{"formula": "MoRh2O6", "sg": "P42/mnm, tetragonal", "xc": "HSE", "electronic DOS in a window of about ±0.4 eV centered on the Fermi energy [states/eV per atom]": 0.046}
{"formula": "Hf4MnFe3", "sg": "P4/mmm", "xc": "r²SCAN", "volume per atom [Å³/atom]": 15.3}
{"formula": "Hf5S5Se3Te2", "sg": "Cm, monoclinic", "case": "neutral Te on the Se site (site 3 of 3), pure-element reservoirs, 30-atom supercell", "xc": "r²SCAN", "remark": "doubtful: it includes the strain energy of another functional's geometry", "defect formation enthalpy ΔHf [eV]": 0.96}
{"formula": "Mg2ZnAs2", "sg": "P3m1", "case": "Cd substituting for Zn, 1 in 6", "xc": "mBJ", "calculated maximum gap around the Fermi energy [eV]": 1.210, "calculated HOMO-LUMO gap [eV]": 1.210}